crystal & space group & system & method & remark & apparent carrier density 1/(e·abs(⟨R$_H$⟩)) at 295 K [×10²² cm⁻³] & μ$_H$(295 K) per nm of mean free path [cm²/Vs] \\
\hline
Ca5Pb3 & P63/mcm & r2SCAN structure & HSE06 + Boltzmann transport with a constant mean free path & the same calculation in r2SCAN missed its lab check; so anisotropic that a polycrystal's value can lie far from the mean & 0.488 & 3.77 \\
LaPd$_2$Si$_2$ & I4/mmm, #139 & r2SCAN-relaxed structure & PBEsol + Boltzmann transport with a constant mean free path & the same calculation in r2SCAN missed its lab check & 9.31 & 0.554 \\